DFT results

Q: What does r2SCAN give for NaLaHf2O6 in R3?
A: The static dielectric constant κ is 46.

Q: What does r2SCAN give for NbVMo2 in P4/mmm?
A: The crystallographic density Dx is 8.980 g cm⁻³, the avg. NN distance rNN is 2.722 Å, the length of lattice vector a is 4.440 Å, the c-axis lattice parameter is 3.149 Å and the avg. NN distance at the V site (8 neighbors) is 2.722 Å.

Q: What does rVV10 give for TiAs2O6F2 in P-3m1?
A: The frequency of the highest optical mode at Γ in the computed cell is 954.5 cm⁻¹.

Q: What does r2SCAN give for Zn2GaAl2 in I4/mmm?
A: The heat of formation is 0.2 eV atom⁻¹.

Task: estimate the BEEF-vdW result for In4GaPAs4 in Imm2 (remark: without LO-TO splitting).
Answer: highest optical phonon frequency at Γ 298 cm⁻¹

Task: estimate the PBEsol result for LuRhH6 in R-3m.
Answer: conduction-band effective mass 0.49 m_e

Q: What does PBEsol give for LaZrCo2 in P4/mmm (remark: without LO-TO splitting)?
A: The highest optical phonon frequency at Γ is 199 cm⁻¹.

Q: What does PBEsol give for InGaAl2P4 in Cm ((001) plane strained biaxially by -4.5%) (remark: doubtful)?
A: The one-third of the trace of the high-frequency dielectric tensor is 9.524 and the directionally averaged long-wavelength refractive index is 3.086.

Task: estimate the r2SCAN result for Rb2SCl6 in Fm-3m.
Answer: mean atomic volume 27 Å3/atom

Q: What does HSE06+D3(BJ) give for ordered SnS0.5Se1.5 in Pm?
A: The calculated band gap is 1.4 eV.

Q: What does PBEsol give for InAl2P2N in Imm2?
A: The polycrystalline P-wave velocity is 6.659 km s⁻¹, the aggregate shear-wave velocity VS is 3.625 km s⁻¹ and the Debye characteristic temperature from elastic data is 457.8 K.

Task: estimate the N12 result for ordered Mg0.5Hg0.5S in R-3m.
Answer: conduction-band effective mass 0.29 m_e

Task: estimate the r²SCAN+D3(BJ) result for LiMgP in R-3m.
Answer: heat of formation -0.9 eV atom⁻¹

Q: What does r2SCAN give for Ca3Cd2As4 in C2/m?
A: The lowest zone-center optical phonon frequency (negative if imaginary) is 58.84 cm⁻¹.

Q: What does r2SCAN give for Cd4Se2STe in Pm?
A: The mean atomic volume is 29 Å3/atom.

Q: What does WC give for TlTeS in P1 ((001) plane strained biaxially by +2.25%)?
A: The mean atomic volume is 29 Å3/atom.

Q: What does PBEsol give for ScGe2SbTe5 in Cm?
A: The heat of formation is -0.4 eV atom⁻¹.

Task: estimate the PBEsol+DMFT result for V2ZnN in P6_3/mmc (constrained to the Ti2ZnN lattice).
Answer: largest long-lived d-shell local moment in the paramagnetic state 0.297 μ_B, largest instantaneous d-electron local moment 1.917 μ_B and mass enhancement factor 1.409

Task: estimate the r2SCAN result for ScRhGaAl4 in P4/mmm.
Answer: length of lattice vector a 4.185 Å, c-axis lattice parameter 6.696 Å, crystallographic density Dx 4.609 g cm⁻³ and avg. NN distance rNN 2.606 Å

Q: What does PBEsol give for CaPdGa2Si in Imm2?
A: The lowest zone-center optical phonon frequency (negative if imaginary) is 68.53 cm⁻¹, the electron-phonon interaction constant lambda is 0.347 and the electron mean free path at 300 K is 9.979 nm.

Task: estimate the r2SCAN result for GaAl5P6 in C222 (remark: without LO-TO splitting).
Answer: highest optical phonon frequency at Γ 459 cm⁻¹

Q: What does r²SCAN+D3(BJ) give for Zr3S2Se4 in R3 (ε = +2% along [0001], all other strain components zero) (remark: without LO-TO splitting)?
A: The highest optical phonon frequency at Γ is 306 cm⁻¹.

Q: What does DD-RSH-CAM give for CdZn6S7 in R3m?
A: The calculated Eg (direct) is 3.322 eV.

Task: estimate the BEEF-vdW result for InGa3P3Sb in Pm (+6.75% shear strain between [010] and [100]) (remark: without LO-TO splitting).
Answer: highest optical phonon frequency at Γ 325 cm⁻¹